First-principles data

transition-state theory on rev-vdW-DF2//r2SCAN+rVV10 gives the reaction O-[C8H11O2Si]* + HfCp(NMe2)3 → O-Hf(C5H5)(NMe2)2* + [C8H11O2Si]NMe2 (HfCp(NMe2)3 = (cyclopentadienyl)tris(dimethylamido)hafnium) at a full inhibitor layer of trimethoxy(phenyl)silane (bound by SiPh(OMe)3 + H* → SiC8H11O2* + CH4O; 2.1 per nm²), less one molecule per cell, on OH-terminated amorphous SiO2 (4.1 OH nm⁻²) (1.45 nm² slab cell, gas phase at 10 Pa) (remark: not checked against measurements; an unconfirmed saddle; one patch of a glass that a learned potential made; the reference layer relaxed to a lower form; the slab has a lower form; with estimated vibrations) a log10 of the rate constant of the reaction from the adsorbed state in s⁻¹ (250 °C) of -5.8.